First-principles data

| formula | space group | system | functional | remark | result |
|---|---|---|---|---|---|
| amorphous Ga-Zn mixed oxide with a molar Ga-to-Zn ratio of 2:1 | - | Ga atom (neighbours O at 1.83, 1.85, 1.96 and 1.99 Å; nearest metal Zn at 2.68 Å; 2.74 Å from the defect) at an O vacancy (charge +2; the missing O was bonded to 3 Ga; nearest metals Ga at 2.7 Å, Ga at 2.7 Å, Ga at 3.3 Å, Zn at 3.3 Å and Ga at 3.3 Å) | r²SCAN | such values missed their lab check; a learned potential made the glass | ⁷¹Ga quadrupolar coupling constant C_Q 21.4 MHz; asymmetry ηQ of the quadrupole coupling tensor 0.80 |
| CuCl(ads) → Cu(ads) + Cl(ads) on Al-terminated θ-CuAl2(001) with 6.2 co-adsorbed C2H5 per nm² present beforehand | - | 1.46 nm² cell | RPBE//rev-vdW-DF2 | this method puts whole depositions too far uphill; the surface itself rearranges; the layer rearranges into a lower form than its reference; an adsorbed atom has sunk below the surface; the layer has a lower arrangement that the search missed | reaction energy at infinite separation of the adsorbed species -0.47 eV |
| amorphous indium gallium zinc oxide with an atomic ratio of In:Ga:Zn = 2:1:3 | - | O atom (bonded to 1 Ga and 3 Zn; 3.88 Å from the defect) at interstitial H (charge -1; as a hydroxyl; nearest metals Zn at 2.4 Å, Zn at 2.5 Å, Ga at 2.5 Å, In at 2.8 Å and Ga at 3.0 Å) | LAK on r²SCAN geometries | such values missed their lab check; a learned potential made the glass; metals trap two of the electrons, and in HSE06 such forms are almost never as stable as charge +1; includes a lasting rearrangement of the glass | oxygen-17 quadrupolar coupling C_Q -1.92 MHz |
| gaseous NbF5(PMe3) | - | name: pentafluoro(trimethylphosphine)niobium | binary-encounter-Bethe (BEB) theory on G0W0 levels//ωB97X-D3(BJ) | not checked against measurements | total electron-impact ionization cross section at 100 eV 21.9 Å²; total electron-impact ionization cross section at 200 eV 18.7 Å²; total electron-impact ionization cross section at 500 eV 11.7 Å²; total electron-impact ionization cross section at 1000 eV 7.27 Å² |
| SiH3 adsorbed on Ru(10-15) precovered with 2.4 Me-amd per nm² | - | 1.69 nm² cell, Me-amd: N,N'-dimethylacetamidinate | rev-vdW-DF2 | this method missed its lab check on clean surfaces; an adsorbed state may be short-lived | energy of formation from SiH4(g) and H2(g) -2.29 eV |
| surface reaction SiHCl3* → SiCl3* + H* on CoSi (100), Co/Si-terminated, carrying 1.9 Cp per nm² beforehand | - | 1.56 nm² cell | harmonic transition-state theory on rev-vdW-DF2 | this method missed its lab check on clean surfaces' barriers; any barrier to entering the layer is left out; may be too fast, as any rise to the separated fragments isn't counted | log10(reaction probability per collision from the gas) at 300 °C, site blocking by the layer ignored -1.2 |
| gas-phase proton-transfer reaction Ti(CH3)Cl3 + CH3OH → Ti(CH3O)Cl3 + CH4 | - | - | ωB97X-D3(BJ) | - | Ti–C interatomic distance for the bond that reacts in the first reactant 2.01 Å; MBO(Ti–C) for the reacting bond in the first reactant 1.20; Hirshfeld charge of Ti in the first reactant 0.45 e; bond distance d(H–O) (reactant 2, reacting bond) 0.96 Å; Mayer bond order of the second reactant's reacting hydrogen–oxygen bond 0.98 |
| amorphous In-Ga oxide (In:Ga = 2:1) | - | In atom (bonded to 5 O; 3.82 Å from the defect) at interstitial H (charge +1; as a hydroxyl; nearest metals Ga at 2.6 Å, In at 2.7 Å, In at 2.8 Å, In at 2.8 Å and Ga at 3.1 Å) | r²SCAN | such values missed their lab check, which had only other elements; a learned potential made the glass | C_Q(¹¹⁵In) -347 MHz; asymmetry ηQ of the quadrupole coupling tensor 0.72 |
| otherwise clean Ge(001)-2×1 | - | reaction AsH* → As* + H* (decomposition of an adsorbed fragment; the group's H moves to a surface Ge atom that is two bonds from its site) bridging the two atoms of one dimer (Ge and Ge), 2.56 nm² cell | HSE06-D3(BJ)//r²SCAN+rVV10 | not checked against measurements | energy change of the reaction 0.58 eV |
| gaseous SnMeI | - | name: iodo(methyl)tin | binary-encounter-Bethe (BEB) theory on G0W0 levels//ωB97X-D3(BJ) | not checked against measurements | electron energy at the ionization cross section maximum 54 eV |
| gaseous Cu(P(CH3)3)(C2H5) | - | - | ωB97X-D3(BJ) | - | total dipole moment 7.07 D |
| hexagonal La2O3 | P-3m1 | vacancy–F defect pair (Va_{O}–F_{O}), charge -3, spin 1, on the O site with 6 La at a mean 2.73 Å and the O site with 4 La at a mean 2.39 Å, about C1 symmetry, nucleus: La with 5 O at 2.36 to 3.12 Å and 1 F at 2.94 Å, 3.84 Å from the atom with the most spin | PBEsol on HSE06 geometries | hardly checked against measurements for such a metal; the ground state is unsure; the orbital term is left out, and may be large; the isotropic part lacks core polarization | isotropic hyperfine constant a_iso of ¹³⁹La 35.7 MHz; b(¹³⁹La) (A∥ = a_iso + 2b) 6.08 MHz |
| wurtzite-type AlN with yttrium substituted on 8.33% of the cation sites | - | (0001) film at -3% biaxial strain, one quasi-random Al44Y4N48 cell, uniform polarization reversal through the layered hexagonal structure | LDA | - | spontaneous polarisation along c, taken as half the switched charge 144.2 μC/cm2 |
| hydroxylated m-ZrO2(-111) (2.3 terminal OH, 2.3 bridging OH and 2.3 H2O nm⁻²) | - | reaction O-H* + AlCl3 → O-AlCl2* + HCl (first ligand exchange), 1.33 nm² cell | rev-vdW-DF2//r²SCAN+rVV10 | r2SCAN+rVV10 missed its lab check on barriers; a higher saddle may lie on the way; other bonds change too | ΔE‡ relative to the adsorbed reactants 1.03 eV; transition-state energy relative to the separated reactants -2.01 eV; back-reaction barrier from the surface-bound products 0.41 eV; maximum rise in energy from any state to a later one on the full reaction and desorption profile 1.25 eV |
| MgO | - | Cd dopant on a Mg site (Cd_{Mg}), charge 0, atom: O with 5 Mg at 2.01 to 2.13 Å and 1 Cd at 2.23 Å, 2.2 Å from the defect | r²SCAN ΔSCF | such values missed their lab check | O 1s core-level binding energy shift from the defect-free crystal -0.13 eV; O 1s initial-state CLS vs. defect-free bulk 0.12 eV; final-state contribution to the O 1s core-level shift relative to the perfect crystal -0.25 eV |
| Ga dangling bond (backed by two As and one O) with Si in place of the Ga near the interface of Al2O3 on cation-terminated In0.5Ga0.5As(001) | - | 0.3 Å into the In0.5Ga0.5As from interface 2, the lower cation-terminated (001) face of In0.5Ga0.5As against Al2O3 | HSE06 | one site in one model; shallow levels aren't counted | q(EF = E_VBM), In0.5Ga0.5As 2 e; stable charge state at the CBM of In0.5Ga0.5As 1 e |
| hydroxylated wurtzite ZnO(0001), with 5.6 bridging OH per nm² | - | surface O atom (bonded to 2 H and Zn; donating 3 H bonds to O; 0.5 Å above the adsorbate-free surface's top heavy atom) beside reacted H2O2 (split into HO2 (on Zn) and H (on O)), coverage 0.92 per nm² | r²SCAN ΔSCF on r²SCAN+rVV10 geometries | the slab has an unscreened polarization field; the slab's own field lowers the top's lines by roughly 0.2 eV against the substrate's; other products may be lower | binding energy Eb of the oxygen 1s level with respect to the vacuum level of the surface without adsorbates (calibrated to one measured line) 535.97 eV; O 1s BE shift from the substrate signal 2.69 eV; initial-state O 1s chemical shift referenced to the substrate signal 0.89 eV |
| a 6-atom In cluster on Ag(111) | - | lowest heaped or upright form | r²SCAN+rVV10 | - | shortest In-In internuclear distance in the cluster 2.99 Å; shortest distance to a surface Ag atom 2.79 Å; cluster net charge from Bader analysis 1.03 e; Hirshfeld-partitioned net spin moment on the supported cluster 0.0 Bohr magnetons; adhesion energy of the cluster to the support, without cluster relaxation energy (positive = attractive) 7.47 eV |
| elementary step *CH2CHCC → *CHCHCC + *H on the Si/Ti-terminated (131) facet of TiSi2 (C54 structure, a < b < c) | - | - | harmonic transition-state theory on rev-vdW-DF2 | this method missed its lab check on barriers | log10 of the rate constant of the forward reaction in s⁻¹ at 200 °C 7.3; log10 of the rate constant of the forward reaction in s⁻¹ at 300 °C 8.2; log10 of the rate constant of the forward reaction in s⁻¹ at 400 °C 8.8; log10 of the site-normalized backward rate constant in s⁻¹ at unit coverages, 300 °C 9.3 |
| CN4Si2 | Aea2 | Zn dopant on a C site (Zn_{C}), with the pure elements as reservoirs | HSE06 | not checked against measurements | defect formation energy of the +2 charge state for EF at the valence band edge 3.14 eV; defect formation energy of the +1 charge state for EF at the valence band edge 3.59 eV; defect formation energy of the -1 charge state for EF at the valence band edge 6.96 eV; defect formation energy of the -2 charge state for EF at the valence band edge 9.93 eV |
| amorphous InGaZnO4 of low density (4.75 g/cm³) | - | Ga atom (neighbours O at 1.83, 1.83 and 1.85 Å; H at 1.62 Å; nearest metal Ga at 2.97 Å; 1.62 Å from the defect) at an O vacancy holding two H (charge 0; as two H on metals; the missing O was bonded to 1 In and 3 Zn; nearest metals Zn at 1.8 Å, In at 1.9 Å, Zn at 2.0 Å, Zn at 3.2 Å and Zn at 3.2 Å) | r²SCAN | not checked against measurements; a learned potential made the glass; includes a lasting rearrangement of the glass; with the core hole its sign may differ | initial-state chemical shift of the Ga 1s binding energy from its mean in the defect-free film 0.23 eV; initial-state Ga 1s core-level shift (CLS) from the same atom's binding energy in the pristine structure 0.60 eV |
| Si3H8* → SiH3SiHSiH3* + H* on tetragonal WSi2(112), Si-terminated, 9.6 CO nm⁻² precoverage | - | 1.24 nm² cell | RPBE//rev-vdW-DF2 | the surface itself rearranges; the layer rearranges into a lower form than its reference; the layer has a lower arrangement that the search missed; counts from the reactant's rearranged layer; the top may be too high, as its layer is in a higher form than the reactant's; the search may have missed a lower arrangement of the layer; may include a further rebuilding of the surface; the layer is metastable; the reactant is unbound in this method, so this means little; the top lies below the separated reactants or products | activation barrier relative to the adsorbed reactant 1.73 eV |
| luzonite Ga0.75Al0.25As | P-43m | C dopant on a Ga site (C_{Ga}), an ordered alloy | r²SCAN | - | d_min(C–As), q = +1 2.09 Å; C displacement from the ideal lattice site, charge state +1 0.03 Å; d_min(C–As), q = 0 2.13 Å; C displacement from the ideal lattice site, charge state 0 0.01 Å; d_min(C–As), q = -1 1.98 Å; C displacement from the ideal lattice site, charge state -1 1.08 Å |
| amorphous In-Zn oxide (In:Zn = 5:1) | - | O atom (bonded to 3 In and 1 Zn; 3.33 Å from the defect) at an O vacancy (charge +2; the missing O was bonded to 3 In; nearest metals In at 2.5 Å, In at 2.6 Å, In at 2.6 Å, In at 3.4 Å and In at 3.4 Å) | HSE06 on r²SCAN geometries | such values missed their lab check; a learned potential made the glass | oxygen-17 quadrupolar coupling C_Q -2.56 MHz |